DFT results

β-carborundum, Ag_Si defect, net spin 3 μB at charge 0 and 2 μB at charge -1 | r2SCAN (remark: the spin is unsure; the carrier changes its orbital on the way; such barriers missed their lab check, and real ones can be far lower) | Marcus capture barrier (electron capture at charge 0): 0.05 eV | Marcus capture barrier (hole capture at charge -1): 1.22 eV